Simulation summary

With HSE06, we obtain for TiIn6 (Fm-3m) a N(E) within ~0.2 eV of EF of 0.487 states/eV per atom.
With PBEsol, we obtain for Rb2Au6Se3S (Cm) (remark: without LO-TO splitting) a highest phonon wavenumber at q = 0 (without LO–TO splitting) of 336 cm⁻¹.
Calculations on MgRhPdZn (F-43m, #216) with PBEsol (remark: without LO-TO splitting) yield a highest phonon wavenumber at q = 0 (without LO–TO splitting) of 308 cm⁻¹.
With HSE06, we obtain for KO (P-6m2, #187) a computed minimum vertical band gap of 3.903 eV.